- Ru substituting for Al at the coincidence interface of Al3Sc(111) with Ru(0001), one solute atom per 0.87 nm², matched at 3:13 surface cells, rotated by 16.1°, Ru strained by 2.7% and 2.7%: PBEsol (remark: not checked against measurements; an idealized interface, with no sites tried inside the Ru) lowest segregation energy, referenced to a substitutional site in bulk Al3Sc (negative values favour segregation) 0.07 eV
- substitutional Co_Al at the coincidence boundary between Al3Sc (111) and two graphene sheets, most compressed Al site substituted, 1 solute/0.87 nm², supercell of 3:16 surface cells, relative rotation 30°, strain in graphene 1.8% and 1.8%: r2SCAN+rVV10 (remark: not checked against measurements; an idealized interface, with no sites tried inside the graphene) solute binding energy relative to a substitutional site in bulk Al3Sc, negative if bound 0.38 eV
- Co substituting for Sc at the coincidence interface of Al3Sc(111) with Ti(0001), one solute atom per 0.87 nm², matched at 1:4 surface cells, rotated by 0°, Ti strained by -1.6% and -1.6%: r²SCAN (remark: not checked against measurements; an idealized interface, with no sites tried inside the Ti) lowest segregation energy, referenced to a substitutional site in bulk Al3Sc (negative values favour segregation) -1.24 eV
- Cl-for-Sc substitution at the Al3Sc(111)‖w-AlN(000-1) (N-terminated) coincidence interface, areal solute density 1/1.16 nm⁻², commensurate 4:13 surface cells, θ = 13.9°, ε(AlN) = 3.2%, 3.2%: r²SCAN (remark: not checked against measurements; an idealized interface, with no sites tried inside the AlN; the solute relaxes over 1 Å off that site) lowest segregation energy, referenced to a substitutional site in bulk Al3Sc (negative values favour segregation) -3.06 eV
- substitutional Mo on the Al site at the Σ5 (310)[001] symmetric tilt grain boundary in L1₂-ordered Al3Sc, solute on the Al site 1.2 Å away from the interface plane, boundary area of 1.06 nm² per solute atom: r²SCAN (remark: not checked against measurements) solute binding energy relative to a substitutional site in bulk Al3Sc, negative if bound -0.72 eV